At the r2SCAN level, an O atom (bonded to 2 Ga and 1 Zn; 2.69 Å from the defect) at interstitial H (charge -1; as a hydroxyl; nearest metals Ga at 2.5 Å, Ga at 2.6 Å, Ga at 2.6 Å, Ga at 2.7 Å and Ga at 2.8 Å) in gallium zinc oxide (amorphous, 5 Ga per 1 Zn) (remark: not checked against measurements; a learned potential made the glass; metals trap two of the electrons, and in HSE06 such forms are almost never as stable as charge +1; without the cell's charged background, about 0.2 eV higher per unit of positive charge; with the core hole its sign may differ) shows an initial-state O 1s binding-energy shift (relative to its element's mean in the defect-free film) of -0.14 eV and an initial-state O 1s binding-energy shift (relative to the same atom without the defect) of -0.23 eV. According to r2SCAN, an O atom (bonded to 2 In, 1 Ga and 1 Zn; 3.47 Å from the defect) at interstitial H (charge +1; as a hydroxyl; nearest metals Zn at 2.2 Å, Ga at 2.3 Å, In at 2.4 Å, In at 2.6 Å and Zn at 2.7 Å) in amorphous InGaZnO4 (remark: not checked against measurements; a learned potential made the glass; without the cell's charged background, about 0.2 eV higher per unit of positive charge; with the core hole its sign may differ) has an initial-state O 1s binding-energy shift (relative to its element's mean in the defect-free film) of -0.03 eV and an initial-state O 1s binding-energy shift (relative to the same atom without the defect) of 0.07 eV.